Computed values

pristine molybdenum (110) substrate, surface Mo atom (bonded to H and 10 Mo, and to Al of the adsorbate; 0.1 Å above the adsorbate-free surface's top heavy atom) beside reacted AlHMe2 (split into CH3Al (on Mo), H (on Mo) and CH3 (on Mo)), coverage 0.89 per nm²
functional: PBEsol ΔSCF on r2SCAN+rVV10 geometries
remark: its lab check passed, but had no case like this; other products may be lower
Fermi-referenced Mo 3d5/2 XPS binding energy calibrated to a single measured peak: 227.73 eV
Mo 3d5/2 CLS relative to the substrate component: -0.17 eV